compound & symmetry & case & method & distance from the Br atom to its nearest neighbour, Li (charge 0) [Å] & displacement of the Br atom from the lattice site (charge 0) [Å] & distance from the Br atom to its nearest neighbour, Li (charge -1) [Å] & displacement of the Br atom from the lattice site (charge -1) [Å] \\
\hline
ferroelectric LiNbO3 & R3c & Br on O's site & HSE06 & 2.29 & 0.37 & 2.30 & 0.32 \\